[GGA-PBEsol] CuMn₂Si (space group P4/mmm, No. 123): lowest optical phonon frequency at Γ (imaginary shown as negative) = 181.6 cm^-1